optB86b-vdW predicts that a bilayer of boron phosphide on WSSe (S-W-Se from the bottom) in AbA Ab stacking (sites lettered from the bottom, anions in capitals, strained to a common lattice) (remark: not checked against measurements; sensitive to the choice of valence shells) has an E_rel vs. AbA Bc stacking of 48.84 meV per unit cell and an interlayer spacing d (between the facing atomic planes) of 3.708 Å.